First-principles data

Calculations on N incorporated on the O sublattice adjacent to Si incorporated on the Y sublattice (N_O–Si_Y) in cubic Y₂O₃ [No. 206] (charge 0, C1 symmetry) with PBEsol at r²SCAN's lattice yield a N–Si bond length at the defect of 1.752 Å and a mean separation of the defect's silicon atom from 3 neighbouring oxygen atoms of 1.739 Å.